DFT results

Calculations on a (110)-oriented surface of tetragonal Ti₄NbBi₄ (space group I4/m, #87) with DFT (r2SCAN) yield an Ead of F using r²SCAN of -1.656 eV.
With DFT (r2SCAN), we obtain for a (0001)-oriented surface of hexagonal InTi₄N₃ (space group P6₃/mmc, #194) (slab: large) an Ead of F using r²SCAN of -1.733 eV.
Calculations on the (010) surface of GdCoGa2 (space group Cmcm) with DFT (r2SCAN) yield an Ead of F using r²SCAN of -2.523 eV.
Calculations on the (130) surface of Zr3AlO (space group Cmcm) with DFT (r2SCAN) yield an Ead of F using r²SCAN of -2.913 eV.